DFT results

r2SCAN+U gives MnSn2O6 (P42/mnm) a net spin moment of 0.33 Bohr magnetons per atom. r2SCANh predicts that Li2BeO2 (I-42d, #122) has a calculated band-gap energy of 7.41 eV. r²SCAN gives Li2Eu2BiSb (P21/m, #11) a bulk modulus K of 35 GPa. a learned potential, which relaxed it where DFT didn't predicts that BaSrF4 (P21/m, #11) has a MLIP-optimized volume of 16.97 A^3/atom, a formation energy after relaxation with a machine-learned potential only of -4.152 eV per atom and an energy above hull (E_hull) from relaxation with only a machine learning interatomic potential of 81 meV per atom. r2SCAN+rVV10 gives VO(OH) (Pnma) a heat of formation of -2.11 eV per atom. r2SCAN with independent particles and HSE06's gap, at long wavelengths predicts that K5Th2F13 (Amm2, #38) (gap: HSE06, wavelength: 589, thickness: 500) has a static refractive index in the independent-particle approximation of 1.48 and a static birefringence Δn (IPA) of 0.003. r²SCAN gives LuUAs2 (R-3m, #166) a heat of formation of -1.45 eV per atom. diffusion Monte Carlo on cohesion (with LDA's fixed nodes) gives orthorhombic B6Se an E_coh (DMC) of 5.72 eV per atom.